formula  space group  system  theory  result
Li₄MoO₅  P-1  -  a learned potential, quasi-harmonic to first order, on a structure that the potential relaxed and DFT didn't  orientationally averaged coefficient of linear thermal expansion α at 300 K from a machine-learned interatomic potential 23.7 ×10⁻⁶ K⁻¹; MLIP-predicted mode-averaged Gruneisen parameter at T = 300 K 1.63; constant-volume temperature derivative of pressure at 300 K from a machine-learned force field 5.68 MPa/K
La₄PoO₄Se  P4/mmm  temperature: 300  r2SCAN+rVV10  largest principal value of the r2SCAN BTE lattice thermal conductivity tensor at 300 K 8.00 W/(m·K); minimum over directions of the lattice thermal conductivity (LTC) at 300 K using r²SCAN with a dispersion correction 2.60 W/(m·K); ratio of the largest to the smallest principal lattice thermal conductivity at 300 K in r2SCAN with van der Waals interactions 3.1; isotopically pure average lattice thermal conductivity at 300 K (r2SCAN, BTE) 6.24 W/(m·K); r2SCAN+vdW average phonon linewidth-to-frequency ratio at 300 K 1.7 %; ratio of coherence conductivity κc to total lattice thermal conductivity κL at 300 K (BTE with the r2SCAN functional) 2 %